| Compound | Symmetry | Method | Remark | Result |
|---|---|---|---|---|
| Ba2PtAgN | P4/mmm | hybrid DFT (HSE06) | - | density of states within about 0.2 eV of the Fermi level 0.333 states/eV per atom; shear modulus (Hill average) 28.94 GPa; Young's modulus (Hill average) 74.39 GPa; elastic constant C11 85.81 GPa; elastic constant C12 23.03 GPa; elastic constant C13 30.36 GPa |
| CdInSbSe | R3m | DFT (r2SCAN) | doubtful: the gap is so narrow that the bands may be crossed or inverted | calculated smallest direct gap 0.110 eV |